Computed values

Compound, Case, Method, Remark, C_Q(¹⁷O) [MHz]
low-density amorphous structure of InGaZnO4 at 4.75 grams per cubic centimetre, "O atom (bonded to 1 In, 1 Ga and 1 Zn; 3.74 Å from the defect) at interstitial H (charge +1; as a hydroxyl; nearest metals Ga at 2.4 Å, In at 2.7 Å, Zn at 2.9 Å, In at 2.9 Å and Zn at 3.2 Å)", HSE06 on r2SCAN geometries, such values missed their lab check; a learned potential made the glass, 5.40